First-principles data

tetragonal NiPt$_2$W (I4/mmm)
functional: PBEsol+DMFT
largest long-lived d-shell local moment in the paramagnetic state: 0.052 Bohr magnetons
max. instantaneous d moment: 1.025 Bohr magnetons
effective mass enhancement: 1.099

HfPtNiIn (F-43m)
functional: PBEsol+DMFT
largest long-lived d-shell local moment in the paramagnetic state: 0.116 Bohr magnetons
max. instantaneous d moment: 0.990 Bohr magnetons
effective mass enhancement: 1.232

Mn2HfWO8 (Cmmm), N substituting for O (next to 2 Mn and 1 W), 1 in 16
functional: PBEsol+DMFT
remark: not the ground state
largest long-lived d-shell local moment in the paramagnetic state: 3.772 Bohr magnetons
max. instantaneous d moment: 3.876 Bohr magnetons

MoAgCl6 (R-3), Ta substituting for Mo, 1 in 4
functional: PBEsol+DMFT
largest long-lived d-shell local moment in the paramagnetic state: 0.970 Bohr magnetons
max. instantaneous d moment: 1.881 Bohr magnetons

cubic Co$_8$Fe$_4$Ge$_3$Si (Pm-3m)
functional: PBEsol+DMFT
largest long-lived d-shell local moment in the paramagnetic state: 2.548 Bohr magnetons
max. instantaneous d moment: 2.737 Bohr magnetons

orthorhombic RhTi$_7$ (100) surface (Immm), 4.6 Å thin film
functional: PBEsol+DMFT
largest long-lived d-shell local moment in the paramagnetic state: 0.480 Bohr magnetons
max. instantaneous d moment: 1.767 Bohr magnetons
effective mass enhancement: 1.343

orthorhombic NiPd$_3$Zn$_2$ (Cmmm)
functional: PBEsol+DMFT
largest long-lived d-shell local moment in the paramagnetic state: 0.670 Bohr magnetons
max. instantaneous d moment: 1.007 Bohr magnetons
effective mass enhancement: 3.653

cubic CoMgRuTa (F-43m), neutral point defect V$_{\mathrm{Ta}}$, 32-atom host supercell
functional: PBEsol+DMFT
largest long-lived d-shell local moment in the paramagnetic state: 0.198 Bohr magnetons
max. instantaneous d moment: 1.421 Bohr magnetons

MoSi2-type Ti2Pd (I4/mmm), Bi substituting for Ti, 25% Bi
functional: PBEsol+DMFT
largest long-lived d-shell local moment in the paramagnetic state: 0.353 Bohr magnetons
max. instantaneous d moment: 1.720 Bohr magnetons

orthorhombic Cl$_3$CrF$_3$La (Fmm2)
functional: PBEsol+DMFT
largest long-lived d-shell local moment in the paramagnetic state: 2.974 Bohr magnetons
max. instantaneous d moment: 3.093 Bohr magnetons

hexagonal Mo$_2$S$_8$WZr (P-6m2), point defect Fe$_{\mathrm{Mo}}$, 1/6 substitution
functional: PBEsol+DMFT
largest long-lived d-shell local moment in the paramagnetic state: 0.815 Bohr magnetons
max. instantaneous d moment: 1.863 Bohr magnetons

CsCl-type RuSi (Pm-3m)
functional: PBEsol+DMFT
largest long-lived d-shell local moment in the paramagnetic state: 0.000 Bohr magnetons
max. instantaneous d moment: 1.397 Bohr magnetons

trigonal Co$_2$Si$_3$ (0001) surface (P-3m1), 9.3 Å thin film
functional: PBEsol+DMFT
largest long-lived d-shell local moment in the paramagnetic state: 0.168 Bohr magnetons
max. instantaneous d moment: 1.327 Bohr magnetons
effective mass enhancement: 1.186

tetragonal Co$_2$IrRh (I-4m2), neutral point defect V$_{\mathrm{Co}}$ (site 2 of 2), 36-atom host supercell
functional: PBEsol+DMFT
largest long-lived d-shell local moment in the paramagnetic state: 0.689 Bohr magnetons
max. instantaneous d moment: 1.635 Bohr magnetons

BaRu2AsP (I4mm), Pb substituting for As, 1 in 5
functional: PBEsol+DMFT
largest long-lived d-shell local moment in the paramagnetic state: 0.067 Bohr magnetons
max. instantaneous d moment: 1.451 Bohr magnetons

D03 triiron silicide, point defect Cr$_{\mathrm{Si}}$, 1/8 substitution
functional: PBEsol+DMFT
largest long-lived d-shell local moment in the paramagnetic state: 2.341 Bohr magnetons
max. instantaneous d moment: 2.601 Bohr magnetons

MnCuGa (P-6m2), (11-20) surface, 6.1 Å film
functional: PBEsol+DMFT
largest long-lived d-shell local moment in the paramagnetic state: 3.539 Bohr magnetons
max. instantaneous d moment: 3.680 Bohr magnetons

rhombohedral iron (R-3m)
functional: PBEsol+DMFT
largest long-lived d-shell local moment in the paramagnetic state: 0.463 Bohr magnetons
max. instantaneous d moment: 1.897 Bohr magnetons
effective mass enhancement: 1.602

rhombohedral CuGaLaPd (R3m)
functional: PBEsol+DMFT
largest long-lived d-shell local moment in the paramagnetic state: 0.019 Bohr magnetons
max. instantaneous d moment: 0.720 Bohr magnetons
effective mass enhancement: 1.005

Sr2CuO3 (Immm)
functional: PBEsol+DMFT
largest long-lived d-shell local moment in the paramagnetic state: 0.133 Bohr magnetons
max. instantaneous d moment: 0.759 Bohr magnetons

orthorhombic Ag$_3$Al$_3$TiW (Pmmm)
functional: PBEsol+DMFT
largest long-lived d-shell local moment in the paramagnetic state: 0.307 Bohr magnetons
max. instantaneous d moment: 1.710 Bohr magnetons
effective mass enhancement: 1.114

VMo2TaS8 (P-6m2), neutral S vacancy (site 1 of 4), 36-atom cell
functional: PBEsol+DMFT
largest long-lived d-shell local moment in the paramagnetic state: 0.566 Bohr magnetons
max. instantaneous d moment: 1.840 Bohr magnetons

cubic CrNbO$_6$Sr$_2$ (Fm-3m)
functional: PBEsol+DMFT
remark: not the ground state
largest long-lived d-shell local moment in the paramagnetic state: 2.873 Bohr magnetons
max. instantaneous d moment: 3.034 Bohr magnetons

Y4FeZn3 (P4/mmm)
functional: PBEsol+DMFT
largest long-lived d-shell local moment in the paramagnetic state: 1.780 Bohr magnetons
max. instantaneous d moment: 2.302 Bohr magnetons

CsCl-type cobalt aluminide
functional: PBEsol+DMFT
largest long-lived d-shell local moment in the paramagnetic state: 0.135 Bohr magnetons
max. instantaneous d moment: 1.313 Bohr magnetons

tetragonal Co$_2$Fe$_3$Ni (110) surface (P4mm), 3.5 Å thin film
functional: PBEsol+DMFT
largest long-lived d-shell local moment in the paramagnetic state: 2.615 Bohr magnetons
max. instantaneous d moment: 2.801 Bohr magnetons

Heusler FeCo2Ge (Fm-3m), Cr substituting for Co, 1 in 16
functional: PBEsol+DMFT
largest long-lived d-shell local moment in the paramagnetic state: 2.582 Bohr magnetons
max. instantaneous d moment: 2.767 Bohr magnetons

monoclinic Br$_2$CoH$_4$O$_2$ (C2/m), neutral point defect O$_{\mathrm{i}}$, 27-atom host supercell
functional: PBEsol+DMFT
largest long-lived d-shell local moment in the paramagnetic state: 2.871 Bohr magnetons
max. instantaneous d moment: 2.895 Bohr magnetons

trigonal CoGePt (P3m1)
functional: PBEsol+DMFT
largest long-lived d-shell local moment in the paramagnetic state: 0.395 Bohr magnetons
max. instantaneous d moment: 1.460 Bohr magnetons
effective mass enhancement: 1.533

monoclinic NaO$_6$RuSr$_2$ (P2$_1$/c), neutral point defect Na$_{\mathrm{Sr}}$, 40-atom host supercell
functional: PBEsol+DMFT
largest long-lived d-shell local moment in the paramagnetic state: 0.568 Bohr magnetons
max. instantaneous d moment: 1.750 Bohr magnetons

cubic OSn$_2$Ti$_6$ (111) surface (Fm-3m), 4.8 Å thin film
functional: PBEsol+DMFT
largest long-lived d-shell local moment in the paramagnetic state: 0.351 Bohr magnetons
max. instantaneous d moment: 1.691 Bohr magnetons
effective mass enhancement: 1.356

trigonal AsI$_6$MnTl (P312)
functional: PBEsol+DMFT
largest long-lived d-shell local moment in the paramagnetic state: 4.842 Bohr magnetons
max. instantaneous d moment: 4.858 Bohr magnetons